Computed values

## LaSe (100)/Cu (110), coincidence cell 3
r2SCAN+rVV10 results
interface separation energy: 1.66 J/m^2
minimum distance across the interface d_min: 2.61 Å
contact potential difference Φ(film) − Φ(substrate): -2.17 eV

## Fd-3m LaRh2(111) on P63/mmc MoS2(0001)
r2SCAN+rVV10 results
remark: this method failed a lab check: work of separation
interface separation energy: 1.74 J/m^2

## hexagonal MoTe₂ (0001)/Rb₂O (111)
r2SCAN+rVV10 results
interface separation energy: 0.344 J/m^2
minimum distance across the interface d_min: 3.65 Å
interface dipole potential: 2.54 eV

## Im-3m Li(111) on Pm-3m NbRh3(111), fit 4
r2SCAN+rVV10 results
interface separation energy: 2.56 J/m^2
minimum distance across the interface d_min: 2.47 Å
contact potential difference Φ(film) − Φ(substrate): -2.15 eV

## Ia-3 Sc2O3(100) on Aea2 Si2CN4(100)
r2SCAN+rVV10 results
interface separation energy: 1.59 J/m^2
minimum distance across the interface d_min: 1.60 Å
interface dipole potential: -0.730 eV

## P63/mmc Mg(0001) on P6/mmm LaGa2(0001)
r2SCAN+rVV10 results
interface separation energy: 1.74 J/m^2
minimum distance across the interface d_min: 2.75 Å
contact potential difference Φ(film) − Φ(substrate): -0.486 eV

## P63/mmc Pr(0001) on Pnma Cr3C2(001)
r2SCAN+rVV10 results
interface separation energy: 2.91 J/m^2
minimum distance across the interface d_min: 2.63 Å
contact potential difference Φ(film) − Φ(substrate): -1.48 eV

## tetragonal YSi₂ (103)/Nb₃B₂ (100)
r2SCAN+rVV10 results
interface separation energy: 3.54 J/m^2
minimum distance across the interface d_min: 2.02 Å
contact potential difference Φ(film) − Φ(substrate): 0.933 eV

## SnS (100)/RbLaSe₂ (0001)
r2SCAN+rVV10 results
interface separation energy: 0.230 J/m^2
minimum distance across the interface d_min: 3.39 Å
interface dipole potential: 1.09 eV

## F-43m AlAs(110) on Fm-3m Cs2PtCl6(110)
r2SCAN+rVV10 results
interface separation energy: 0.301 J/m^2
minimum distance across the interface d_min: 2.27 Å
interface dipole potential: -0.726 eV

## MoSi₂ (001)/AgGaS₂ (110)
r2SCAN+rVV10 results
remark: this method failed a lab check: work of separation
interface separation energy: 1.30 J/m^2

## P4/mmm TiAlN2(001) [rock salt (100)] on Fm-3m TaN(100), fit 2
r2SCAN+rVV10 results
interface separation energy: 1.96 J/m^2
minimum distance across the interface d_min: 2.01 Å
contact potential difference Φ(film) − Φ(substrate): -1.42 eV

## RuB₂ (110)/CaZn₂As₂ (101̄1)
r2SCAN+rVV10 results
remark: this method failed a lab check: work of separation
interface separation energy: 1.28 J/m^2

## ErAuSn (110)/Si (110)
r2SCAN+rVV10 results
interface separation energy: 2.22 J/m^2
minimum distance across the interface d_min: 2.47 Å
interface dipole potential: -1.05 eV

## RbHgF₃ (110)/CuInSe₂ (110)
r2SCAN+rVV10 results
interface separation energy: 0.898 J/m^2
minimum distance across the interface d_min: 2.05 Å
interface dipole potential: 0.294 eV

## Li (110)/Ni₃B (010), coincidence cell 3
r2SCAN+rVV10 results
interface separation energy: 2.86 J/m^2
minimum distance across the interface d_min: 2.30 Å
contact potential difference Φ(film) − Φ(substrate): -1.18 eV